Simulation summary

r²SCAN+rVV10 gives LaCdSb2 (space group P4/nmm, tetragonal) a cell volume per atom of 28 A^3/atom. r²SCAN+rVV10 gives PbMgIn4Te4I4 (space group P3m1, trigonal) a cell volume per atom of 37 A^3/atom. r²SCAN+rVV10 gives K3AgSn3Se8 (space group P4/nbm, tetragonal) a cell volume per atom of 29 A^3/atom. r²SCAN+rVV10 gives CdBeSiS4 (space group I-4, tetragonal) a cell volume per atom of 20 A^3/atom.